DFT (r2SCAN) run on TiAlO3 in R-3, no. 148 finished: D(E) averaged from about 0.2 eV below to about 0.2 eV above EF = 0.389 states/eV per atom, spin polarisation in the vicinity of the Fermi level = 100 %, largest atomic spin magnetic moment = 0.730 μ_B
DFT (r2SCAN) run on HfPtGa in P6_3/mmc, no. 194 finished: D(E) averaged from about 0.2 eV below to about 0.2 eV above EF = 0.539 states/eV per atom
DFT-PBEsol run on ordered In0.5Ga0.5P0.5Sb0.5 in P3m1, no. 156 finished: D(E) averaged from about 0.2 eV below to about 0.2 eV above EF = 0.191 states/eV per atom, Fermi-surface average of vF = 3.554 10⁵ m/s
DFT-PBEsol run on CoCu5 in Cmmm, no. 65 finished: D(E) averaged from about 0.2 eV below to about 0.2 eV above EF = 0.846 states/eV per atom, spin polarisation in the vicinity of the Fermi level = -62.83 %, largest atomic spin magnetic moment = 1.276 μ_B
SOGGA run on HgP2 in P-3m1, no. 164 finished: D(E) averaged from about 0.2 eV below to about 0.2 eV above EF = 0.025 states/eV per atom
OFR2 run on IrAl in P3m1, no. 156 finished: D(E) averaged from about 0.2 eV below to about 0.2 eV above EF = 0.589 states/eV per atom
BEEF-vdW run on CaAlLaAg in P4mm, no. 99, with the lattice vectors of CaMgLaAg (remark: doubtful) finished: D(E) averaged from about 0.2 eV below to about 0.2 eV above EF = 0.715 states/eV per atom, Fermi-surface average of vF = 2.538 10⁵ m/s
DFT (r2SCAN) run on La3P2Te in Immm, no. 71 finished: D(E) averaged from about 0.2 eV below to about 0.2 eV above EF = 0.322 states/eV per atom
hybrid DFT (HSE06) run on SrAuCuSi2 in I-4m2, no. 119, under uniaxial strain of -0.8% in the [001] direction finished: D(E) averaged from about 0.2 eV below to about 0.2 eV above EF = 0.266 states/eV per atom, energy difference ΔE with respect to the unstrained lattice = 0.377 meV atom⁻¹, uniaxial stress (tension positive) = -0.972 GPa
optB88-vdW run on ScNb3Zr2 in P-62m, no. 189, with the lattice vectors of ScHf3Zr2 finished: D(E) averaged from about 0.2 eV below to about 0.2 eV above EF = 1.399 states/eV per atom
hybrid DFT (HSE06) run on Y2TeSe in R3m, +0.75% uniaxial strain along [11-20] finished: D(E) averaged from about 0.2 eV below to about 0.2 eV above EF = 0.105 states/eV per atom, energy difference ΔE with respect to the unstrained lattice = 0.409 meV atom⁻¹, uniaxial stress (tension positive) = 0.662 GPa
rMGGAC run on Si2CGe in P6_3mc, no. 186, (0001)-plane biaxial strain: -2.25%, cell clamped out of plane finished: D(E) averaged from about 0.2 eV below to about 0.2 eV above EF = 0.149 states/eV per atom